- Zn2NF in #26: DFT-HSE06 computed minimum direct energy gap 2.52 eV
- L-SbOF in #62: DFT-HSE06 computed minimum direct energy gap 4.55 eV
- BaBr2 in Pbcm: DFT-HSE06 computed minimum direct energy gap 5.16 eV
- elpasolite Cs2LiLaCl6 in #225: DFT-HSE06 computed minimum direct energy gap 6.32 eV
- Rb2K2BeAs2 in #166: DFT-HSE06 computed minimum direct energy gap 1.60 eV
- MgSnSeBr2 in #63: DFT-HSE06 computed minimum direct energy gap 3.16 eV
- Si2B3O4N3 in #8, non-spin-polarized: DFT-r2SCAN computed minimum direct energy gap 4.71 eV
- NaMgAs in #129: DFT-HSE06 computed minimum direct energy gap 1.78 eV
- Li2Be(CN2)2 in P42/nnm: DFT-HSE06 computed minimum direct energy gap 5.49 eV, volumetric mass density 1.58 g/cm³
- AuSiAs in R3m: r²SCAN+D4 computed minimum direct energy gap 1.54 eV
- CsBa2SnS4Cl in P21/c: DFT-HSE06 computed minimum direct energy gap 3.77 eV
- AlP in #136: DFT-r2SCAN computed minimum direct energy gap 2.21 eV [measured: AlP (F-43m): smallest direct gap 3.6 eV (298 K, at zone centre)]
- NaTaO2 in P-6m2: DFT-HSE06 computed minimum direct energy gap 2.72 eV
- AgAuI2 in #5: DFT-HSE06 computed minimum direct energy gap 2.98 eV
- Na4BiInO6 in #5: DFT-HSE06 computed minimum direct energy gap 3.19 eV, volumetric mass density 5.59 g/cm³, formation energy ΔE_cp relative to the most competing phases -21 meV atom⁻¹
- hexagonal Y2O2S in #164: DFT-HSE06 computed minimum direct energy gap 4.37 eV, volumetric mass density 4.92 g/cm³, formation energy ΔE_cp relative to the most competing phases -96 meV atom⁻¹ [measured: density 4.9 g/cm³ (Tb-activated phosphor)]
- RbDy2CuSe4 in #63: DFT-HSE06 (remark: 4f levels left out) computed minimum direct energy gap 1.94 eV
- rock-salt PbPo: DFT-HSE06 computed minimum direct energy gap 0.65 eV
- TlHCO2 in #15: DFT-HSE06 computed minimum direct energy gap 4.34 eV
- AlSn2TaO8 in #3: DFT-HSE06 computed minimum direct energy gap 4.94 eV
- Li2Cd3SiAs4 in #121: DFT-HSE06 computed minimum direct energy gap 1.09 eV
- RbSnF3 in #62: DFT-HSE06 computed minimum direct energy gap 4.55 eV
- (SCl2)(I2) in #13: rev-vdW-DF2 computed minimum direct energy gap 0.99 eV
- Cd2Ru(CN)6 in #162: r²SCAN+rVV10 computed minimum direct energy gap 3.18 eV
- ordered Sr0.5Ca0.5O in #194: DFT-r2SCAN computed minimum direct energy gap 4.18 eV
- Li5TaS4Br2 in Amm2: DFT-HSE06 computed minimum direct energy gap 3.44 eV
- Na2Pb2Te3 in #166: DFT-HSE06 computed minimum direct energy gap 1.75 eV
- In(NO2)Cl2 in #15: rev-vdW-DF2 computed minimum direct energy gap 3.02 eV
- La3AcO4F4 in #160: DFT-HSE06 computed minimum direct energy gap 5.72 eV
- CsPbF3 in R3c: DFT-HSE06 computed minimum direct energy gap 4.76 eV
- Hg3SiSe2F6 in #164: DFT-HSE06 computed minimum direct energy gap 4.33 eV
- ZnS2O4 in #15: DFT-HSE06 computed minimum direct energy gap 2.86 eV